Calculated properties

According to HSE06, Cs4 O4 Pb1 in P2₁/c, no. 14 has a calculated VBM–CBM gap of 3.38 eV.
According to r2SCAN, RbMo2PoO8 in C2/c has an on-site magnetic moment m_Mo of 0.20 μ_B and an on-site magnetic moment m_Po of 0.04 μ_B.
According to r2SCAN shifted to the HSE06 gap, Li3SmY2S6 in C2/m has a refractive index along c* at a wavelength of 589 nm of 2.36, a n (E ∥ b, λ = 589 nm) of 2.47 and a refractive index n along [100] at λ = 589 nm of 2.47.
According to HSE06, TaRuP in P-62m has a largest magnitude of the magnetisation integrated over one Ru-centred atomic sphere of 0.18 μ_B and a largest magnitude of the magnetisation integrated over one Ta-centred atomic sphere of 0.10 μ_B.
At the r2SCAN level, Ba2IrPdGa6 in R-3m shows a wavelength at the reflectance minimum of 660 nm and a reflectance at the local minimum of the reflection spectrum of 50 %.
At the r2SCAN level, MnSc3S6 in R3 shows a plasma frequency ω_p of 1.19 eV, a √⟨v_F²⟩ of 1.66 ×10⁵ m/s, a λ × ρ_0 of 59.6 ×10⁻¹⁶ Ω m², a lowest plasma frequency ω_p of 1.10 eV, a plasma frequency along the direction where it is highest of 1.37 eV and a ρ × λ (best axis) of 46.1 ×10⁻¹⁶ Ω m².
At the HSE06 level, AlV3O6 in C2 shows a calculated VBM–CBM gap of 1.38 eV.
According to r2SCAN, Pd1 Zn1 Zr6 in Pm3̄, no. 200 has an absorption cross section per particle volume (C_abs/V) for a small sphere immersed in water, 400 to 700 nm of 15 μm²/μm³ and an absorption cross section per particle volume (C_abs/V) for a small sphere immersed in water, 700 to 1350 nm of 3.3 μm²/μm³.
According to r2SCAN, Al1 Sc2 Zn2 in Immm, no. 71 has a mean atomic volume of 18.5 Å^3/atom.
At the r2SCAN level, BaFeRuAs2 in I-4m2 shows a ρλ along the worst axis of 93.4 ×10⁻¹⁶ Ω m².
At the r2SCAN level, Y5CuAg4 in P4/mmm shows an average Bader charge of Y of 1.57 e, an average Bader charge of Cu of -1.58 e and an average Bader charge of Ag of -1.57 e.
At the r2SCAN+U shifted to the HSE06 gap level, Co1 Cu2 F6 in Cc, no. 9 shows a refractive index at 13° from [001] at a wavelength of 589 nm of 1.55, an index of refraction at 589 nm along a principal axis tilted 34° from a of 1.71 and a n (E ∥ b, λ = 589 nm) of 1.72.
According to r2SCAN+rVV10, F6 O8 Rb1 in P1̄, no. 2 has a largest magnetic moment from the spin density integrated over an atomic sphere of 0.47 μ_B.
According to r2SCAN+rVV10, C10H9ClO3 in P-1 has an electron occupation of the 2p subshell per carbon atom of 2.7, a barycentre of the filled part of the C 2p band referenced to the valence band edge E_v of -5.01 eV, an electron occupation of the 1s subshell per hydrogen atom of 0.6, a barycentre of the filled part of the H 1s band referenced to the valence band edge E_v of -5.99 eV, an electron occupation of the 2p subshell per oxygen atom of 4.6 and a barycentre of the filled part of the O 2p band referenced to the valence band edge E_v of -4.86 eV.
At the r2SCAN+rVV10 level, Tl2Te in C2/c shows an average Bader charge of Tl of 0.36 e and an average Bader charge of Te of -0.72 e.
According to HSE06, N1 Se1 U1 in P4/nmm, no. 129 has a calculated VBM–CBM gap of 0.00 eV.
According to r2SCAN, Ta2SiC in P63/mmc has a lightness (L*) of 82, a CIELAB a* (+ red, − green) of -2, a b* (CIELAB color) of 12 and a C* (CIELAB color) of 12.
At the r2SCAN+rVV10 level, Bi4 S3 Te3 in R3m, no. 160 shows a bulk modulus of 32 GPa.
According to r2SCAN, Cu2 Ge1 Mg1 in Cmcm, no. 63 has a mean atoms-in-molecules (AIM) basin volume for Mg of 6.1 Å^3, a mean atoms-in-molecules (AIM) basin volume for Cu of 16.8 Å^3 and a mean atoms-in-molecules (AIM) basin volume for Ge of 20.3 Å^3.
According to r2SCAN, Cu2 Ir1 O9 Sr3 in P3̄m1, no. 164 has a N(E_F) including spin-orbit coupling of 0.17 per eV per atom.
According to r2SCAN, Ge1 Si1 Ta4 in P4/mcc, no. 124 has a mean ε2 over 800–2500 nm (interband only, no Drude term) of 33.
According to r2SCAN, Au1 In1 Pd2 in Pmma, no. 51 has a ρλ along the worst axis of 20.3 ×10⁻¹⁶ Ω m².
At the r2SCAN+U level, silver manganese phosphate in P1̄, no. 2 shows an average Bader charge of Ag of 0.70 e, an average Bader charge of Mn of 1.59 e, an average Bader charge of P of 3.86 e and an average Bader charge of O of -1.54 e.
At the r2SCAN level, P3 Sc3 Zr1 in P2₁3, no. 198 shows a lightness (L*) of 70, a CIELAB a* (+ red, − green) of 6, a b* (CIELAB color) of 7 and a C* (CIELAB color) of 10.